Computed values

MgAl2Se2Te2 (space group C2) | DFT-LDA | m_e* 0.32 m_0
AuSnInSe₃ (gold tin indium selenide) (space group Cmcm) | HISS+SOC | m_e* 0.27 m_0